Computed values

* dehydrated a-SiO₂ surface carrying free OH groups (1.4 per nm²) alongside strained, exposed Si atoms, C atom (in C5HF6O2; bonded to 3 F and C; C-F 1.33 to 1.35 Å, C-C 1.55 Å) of reacted hexafluoroacetylacetone (enol) (split into C5HF6O2 (on Si) and H (on O)), surface coverage 0.69 nm⁻²: r2SCAN on r2SCAN+rVV10 geometries (remark: one small patch, and a learned potential made the glass; the surface is metastable, as it has a lower form; other products may be lower) C Bader charge (ground state) 1.84 e, final-state partial charge on C from Bader analysis, including the charge of the core hole 0.93 e, adsorbate Bader electron gain in the core-hole state (overstates charge transfer) 0.05
* clean (110) surface of molybdenum, C atom (in C10H24MoN3; bonded to 3 H and N; one of 2 alike) of reacted Mo(NtBu)2(NMe2)2 (split into C10H24MoN3 (on Mo) and C2H6N (on Mo)), surface coverage 0.65 nm⁻²: r2SCAN on r2SCAN+rVV10 geometries (remark: other products may be lower) C Bader charge (ground state) 0.34 e, final-state partial charge on C from Bader analysis, including the charge of the core hole -0.76 e, adsorbate Bader electron gain in the core-hole state (overstates charge transfer) 0.62, spread of the C 1s initial-state shifts across like atoms (highest minus lowest) 0.21 eV
* OH-terminated amorphous HfO₂ (6.7 OH nm⁻²), C atom (bonded to 2 H, C and Al; one of 3 alike) of intact adsorbed AlEt3, surface coverage 0.84 nm⁻²: r2SCAN on r2SCAN+rVV10 geometries (remark: one small patch, and a learned potential made the glass) C Bader charge (ground state) -0.61 e, final-state partial charge on C from Bader analysis, including the charge of the core hole -1.29 e, adsorbate Bader electron gain in the core-hole state (overstates charge transfer) 0.09, spread of the C 1s initial-state shifts across like atoms (highest minus lowest) 0.09 eV
* dimerized Si(100) (2×1) with a monolayer of H, one on each dimer atom, C atom (in CHF2; bonded to H and 2 F, and to Si of the surface) of reacted CF2 (turned into CHF2 (with H from the slab, on Si)), surface coverage 0.85 nm⁻²: r2SCAN on r2SCAN+rVV10 geometries (remark: other products may be lower) C Bader charge (ground state) 0.59 e, final-state partial charge on C from Bader analysis, including the charge of the core hole -0.01 e, adsorbate Bader electron gain in the core-hole state (overstates charge transfer) 0.33
* clean (0001) surface of ruthenium, C atom (in C2H6ClSi; bonded to 3 H and Si) of reacted SiMe2Cl2 (split into C2H6ClSi (on Ru) and Cl (on Ru)), surface coverage 0.99 nm⁻²: r2SCAN on r2SCAN+rVV10 geometries (remark: other products may be lower) C Bader charge (ground state) -0.71 e, final-state partial charge on C from Bader analysis, including the charge of the core hole -1.39 e, adsorbate Bader electron gain in the core-hole state (overstates charge transfer) 0.67
* β-Si₃N₄(0001) termination carrying 6.0 NH₂ + 6.0 NH per nm², C atom (bonded to 3 F and C; C-F 1.34 to 1.35 Å, C-C 1.53 Å) of intact adsorbed hexafluoroacetylacetone (enol), surface coverage 0.67 nm⁻²: r2SCAN on r2SCAN+rVV10 geometries (remark: at best metastable, as a reacted form is lower; less sure, as electrons probably drifted into a level that the hole pulls down) final-state partial charge on C from Bader analysis, including the charge of the core hole 0.86 e, adsorbate Bader electron gain in the core-hole state (overstates charge transfer) 0.12
* clean α-Al₂O₃(0001) slab, C atom (bonded to 2 H, C and Zn, and to Al of the surface; C-C 1.54 Å, C-Zn 2.18 Å, C-surface Al 2.13 Å) of intact adsorbed ZnEt2, surface coverage 0.73 nm⁻²: r2SCAN on r2SCAN+rVV10 geometries (remark: at best metastable, as a reacted form is lower) C Bader charge (ground state) -0.62 e, final-state partial charge on C from Bader analysis, including the charge of the core hole -1.30 e, adsorbate Bader electron gain in the core-hole state (overstates charge transfer) 0.17
* 4H-SiC, oxygen–boron defect pair (Oᵢ–B_{Si}), 4H polytype, charge -1, on the Si site with 4 C at 1.89 to 1.90 Å, atom: C with 1 O at 1.42 Å and 3 Si at 1.85 to 1.86 Å, 1.4 Å from the defect: r²SCAN net Bader charge on C in the ground state -1.52 e, C Bader charge variation ΔQ with respect to the perfect lattice 1.21 e